When Ge substituting for Si (next to 3 Co, 5 Hf and 1 Si) in Hf2CoSi2 (C2/m) (1 in 12) is calculated with r²SCAN+SOC, the density of states within about 0.4 eV of the Fermi level is 0.562 states/eV per atom.
When substitutional Pb on the Ga site (site 1 of 3) in FeGa (R-3m, rhombohedral) (site fraction 1/13) is calculated with PBEsol, the density of states within about 0.4 eV of the Fermi level is 0.767 states/eV per atom, the spin polarisation near the Fermi level is -42.80 %, the net spin moment of the cell is 23.83 μB and the largest spin moment on one atom is 2.204 μB.
We ran r2SCAN on the neutral Al vacancy in MgV4AlC2 (P-6m2, hexagonal) (32-atom host supercell) and found that its density of states within about 0.4 eV of the Fermi level is 0.659 states/eV per atom.
We ran LDA on the neutral Zn vacancy in CaZnSi (P6_3/mmc, hexagonal) (24-atom host supercell) and found that its density of states within about 0.4 eV of the Fermi level is 0.305 states/eV per atom.